First-principles data

aqueous cleavage of the Hf-O bond of Hf(OH)3-OY(OH)2(H2O) (a cluster model of doped or mixed HfO2) by OH⁻, 1 M etchant, +3 explicit H2O, hydrolytic cleavage by ωB97M-V/SMD//B3LYP-D4 (remark: this method missed its lab check; the metal has fewer neighbors than in many solids, so may react far more easily than its film; the metal may hold too few waters; ωB97M-V's barriers on metals are below measured ones; forms with a further bridge, which can be much lower, were left out) => Gibbs energy barrier at 25 °C (largest rise from the reactants or any minimum reached first) 63.5 kJ/mol, log10 of the Eyring rate per bond in s⁻¹ (25 °C, 1 mol/L of etchant) 1.7